Computed values

compound, symmetry, functional, mean atomic volume [Å3/atom]
As3Cr3Sc, #156, r²SCAN+rVV10, 17